Ti4Ru [I4/m]
functional: DFT (r2SCAN)
volume per atom: 16.0 Å^3/atom

InSbS$_{3}$ [Cmc2$_{1}$]
functional: r2SCAN+D3(BJ)-ATM
volume per atom: 23.9 Å^3/atom

CaZnF$_{5}$ [C2/c]
functional: PET-MAD-S 1.6 (machine-learned potential)
enthalpy of formation: -2.87 eV atom⁻¹

zinc-blende boron monoarsenide, [110] axis strained uniaxially by +1.6%
functional: DFT (PBEsol)
elastic strain energy: 3.175 meV per atom
tension-positive uniaxial stress: 4.675 GPa

LiLu$_{2}$RuO$_{6}$ [P2$_{1}$/c], [010] axis strained uniaxially by -0.8%
functional: HISS
largest atomic spin magnetic moment: 1.926 μB
elastic strain energy: 0.391 meV per atom
tension-positive uniaxial stress: -1.420 GPa

ScYN$_{2}$ [Pmmn], same cell size and shape as ScInN$_{2}$
functional: DFT (r2SCAN)
average nearest-neighbor distance: 2.239 Å
average of the 6 shortest interatomic distances from the Y site: 2.331 Å

PH$_{2}$F$_{3}$ [Cmcm]
functional: HSE06+D3
remark: doubtful: two programs disagree under rVV10
a: 5.767 Å
length of lattice vector b: 7.894 Å

Y$_{2}$AsN [P4/mmm]
functional: DFT (PBEsol)
enthalpy of formation: -1.26 eV atom⁻¹